When Al₄FeMn₃ in P4/mmm, no. 123 is calculated with r2SCAN meta-GGA, the density of states within about 0.4 eV of the Fermi level is 0.645 states/eV per atom, the spin polarisation near the Fermi level is -32.21 % and the largest spin moment on one atom is 2.684 μB.

When ScGe2 in Cmcm is calculated with DFT-LDA (remark: doubtful), the density of states within about 0.4 eV of the Fermi level is 0.416 states/eV per atom.

When a neutral gallium monovacancy (site 2 of 5) in Ga₅N₄P in R3m, no. 160 (30-atom cell) is calculated with mTASK, the density of states within about 0.4 eV of the Fermi level is 0.256 states/eV per atom.

We ran HSE06 hybrid DFT on IrSc₂Mg in Fm3̄m, no. 225 and found that its density of states within about 0.4 eV of the Fermi level is 0.556 states/eV per atom.

When zinc on the tantalum site in A15 SnTa₃ (1 in 24) is calculated with r2SCAN meta-GGA, the density of states within about 0.4 eV of the Fermi level is 0.757 states/eV per atom.

We ran r2SCAN meta-GGA on Hf₅ScN₅ in P1̄, no. 2 and found that its density of states within about 0.4 eV of the Fermi level is 0.310 states/eV per atom.

When Co₃Sc₂Si in P6₃/mmc, no. 194 is calculated with r2SCAN+rVV10, the density of states within about 0.4 eV of the Fermi level is 0.924 states/eV per atom.

We ran optPBE-vdW on scandium on the zirconium site (next to 1 Al, 12 Ni and 3 Zr) in AlNi₈Zr₃ in Cm, no. 8 (1 in 9) and found that its density of states within about 0.4 eV of the Fermi level is 0.791 states/eV per atom.

When Al₂InB in C2/m, no. 12 is calculated with r2SCAN meta-GGA, the density of states within about 0.4 eV of the Fermi level is 0.281 states/eV per atom.

When La2Pt3InGe4 in P-4m2 is calculated with optB88-vdW, the density of states within about 0.4 eV of the Fermi level is 0.331 states/eV per atom.

We ran DFT (PBEsol) on silver on the cobalt site in L21 Co₂FeGe (1 in 16) and found that its density of states within about 0.4 eV of the Fermi level is 1.042 states/eV per atom, its spin polarisation near the Fermi level is -63.44 %, its net spin moment of the cell is 41.87 μB and its largest spin moment on one atom is 2.815 μB.

We ran HISS on lanthanum on the strontium site (9-fold site) in Zn₂MgSr₅ in Fmmm, no. 69 (1 in 20) and found that its density of states within about 0.4 eV of the Fermi level is 0.921 states/eV per atom.